First-principles data

Within the study of a defect (r2SCAN, against HSE06's band edges), F in an interstitial position in TiSn7O16 (Immm, #71) is found to have a defect's formation energy in mid-gap, under the growth that favours it of 2.79 eV and an interstitial's formation energy in mid-gap, from its element of 0.10 eV.

Within the study of a defect (r2SCAN+rVV10, against HSE06's band edges), Fe in an interstitial position in ordered In0.875Al0.125As (F-43m, #216) is found to have a defect's formation energy in mid-gap, under the growth that favours it of 1.72 eV and an interstitial's formation energy in mid-gap, from its element of 1.72 eV.

Within the study of a defect (r2SCAN, against HSE06's band edges), H in an interstitial position in CdS (P6222, #180) is found to have a defect's formation energy in mid-gap, under the growth that favours it of 0.73 eV and a formation energy of interstitial H⁺ at the valence-band top, from H2 gas of -0.02 eV.

Mn on the Ga site in AgMg2GaTe4 (I-42m, #121) was studied in the study of a defect (r2SCAN+rVV10, against HSE06's band edges), where its defect's formation energy in mid-gap, under the growth that favours it equals 0.09 eV.

Al in an interstitial position in Lu2Mo4O15 (P21/c, #14) was studied in the study of a defect (r2SCAN, against HSE06's band edges), where its defect's formation energy in mid-gap, under the growth that favours it equals 1.53 eV and its interstitial's formation energy in mid-gap, from its element equals -4.56 eV.

As on the Se site in wurtzite ZnSe (P63mc, #186) was studied in the study of a defect (r2SCAN, against HSE06's band edges, with one trapped carrier's self-interaction removed), where its defect's formation energy in mid-gap, under the growth that favours it equals 0.47 eV.

Within the study of a defect (r2SCAN+rVV10, against HSE06's band edges), Be in an interstitial position in HoSeBr (Pmmn, #59) is found to have a defect's formation energy in mid-gap, under the growth that favours it of 0.99 eV and an interstitial's formation energy in mid-gap, from its element of 0.98 eV.

Within the study of a defect (r2SCAN+rVV10, against HSE06's band edges), Ga on Sn's site in MgBeSn2As4 (I-4) is found to have a defect's formation energy in mid-gap, under the growth that favours it of 0.37 eV.

Within the study of a defect (r2SCAN, against HSE06's band edges), Cr on Si's site in 8H-SiC (P63mc) is found to have a defect's formation energy in mid-gap, under the growth that favours it of 1.82 eV.

Within the study of a defect (r2SCAN+rVV10, against HSE06's band edges), Co on the Sn site in Mg2Sn2AsP3 (C2, #5) is found to have a defect's formation energy in mid-gap, under the growth that favours it of 3.31 eV and a defect's formation energy in mid-gap on its cheapest site, under the growth that favours it of 3.31 eV.

Cd on Ag's site in Ag2HgGeSeS3 (Cm) was studied in the study of a defect (r2SCAN, against HSE06's band edges), where its defect's formation energy in mid-gap, under the growth that favours it equals 0.03 eV.

Zn on the Si site in beta-SiB3 was studied in the study of a defect (r2SCAN, against HSE06's band edges), where its defect's formation energy in mid-gap, under the growth that favours it equals 1.55 eV.

N in an interstitial position in PdSe (P42/mbc, #135) was studied in the study of a defect (r2SCAN, against HSE06's band edges), where its defect's formation energy in mid-gap, under the growth that favours it equals 4.06 eV and its interstitial's formation energy in mid-gap, from its element equals 3.03 eV.

Within the study of a defect (r2SCAN, against HSE06's band edges), Co on Fe's site in marcasite FeTe2 (Pnnm) is found to have a defect's formation energy in mid-gap, under the growth that favours it of 0.22 eV.

Interstitial Li in bixbyite In2O3 (Ia-3) was studied in the study of a defect (r2SCAN, against HSE06's band edges), where its defect's formation energy in mid-gap, under the growth that favours it equals -0.77 eV and its interstitial's formation energy in mid-gap, from its element equals -2.41 eV.

Antisite Ge on the Se sublattice in ordered GeTe0.25Se0.75 (Pmn21, #31) was studied in the study of a defect (r2SCAN+rVV10, against HSE06's band edges), where its defect's formation energy in mid-gap, under the growth that favours it equals 0.87 eV and its defect's formation energy in mid-gap on its cheapest site, under the growth that favours it equals 0.87 eV.

Li in an interstitial position in Ba3Sc4O9 (R-3m, #166) was studied in the study of a defect (r2SCAN, against HSE06's band edges), where its defect's formation energy in mid-gap, under the growth that favours it equals 0.43 eV and its interstitial's formation energy in mid-gap, from its element equals 0.13 eV.

Within the study of a defect (r2SCAN, against HSE06's band edges), Pt on B's site in BN (F-43m) is found to have a defect's formation energy in mid-gap, under the growth that favours it of 12.55 eV.

Within the study of a defect (r2SCAN, against HSE06's band edges), Cl in an interstitial position in dolomite-type SrSn(BO3)2 is found to have a defect's formation energy in mid-gap, under the growth that favours it of 3.63 eV and a mid-gap cost of interstitial Cl from its element of 2.30 eV.

Ni in an interstitial position in Al2CTe (I-42d, #122) was studied in the study of a defect (r2SCAN, against HSE06's band edges), where its defect's formation energy in mid-gap, under the growth that favours it equals 2.21 eV and its interstitial's formation energy in mid-gap, from its element equals 1.19 eV.

Ni on the Ga site in Ag2Ga2SeS3 (C2, #5) was studied in the study of a defect (r2SCAN, against HSE06's band edges), where its defect's formation energy in mid-gap, under the growth that favours it equals 0.68 eV and its defect's formation energy in mid-gap on its cheapest site, under the growth that favours it equals 0.68 eV.

Within the study of a defect (r2SCAN, against HSE06's band edges), Cr on the Cu site in Cu2HgGeTeS3 (Cm, #8) is found to have a defect's formation energy in mid-gap, under the growth that favours it of 1.31 eV.

Br in an interstitial position in eulytite (Bi4Si3O12) was studied in the study of a defect (r2SCAN, against HSE06's band edges), where its defect's formation energy in mid-gap, under the growth that favours it equals 2.44 eV and its interstitial's formation energy in mid-gap, from its element equals 1.36 eV.

Within the study of a defect (r2SCAN+rVV10, against HSE06's band edges), interstitial H in Pb2SbI (R-3m) is found to have a defect's formation energy in mid-gap, under the growth that favours it of 1.46 eV.